{"formula": "BiNiO4", "sg": "I4_1md", "xc": "Boltzmann equation in r2SCAN+U", "relative coherence contribution to the lattice thermal conductivity at 300 K (r2SCAN+U) [%]": 4, "mean fractional phonon linewidth ⟨Γ/ω⟩ at T = 300 K from r²SCAN+U [%]": 1.6}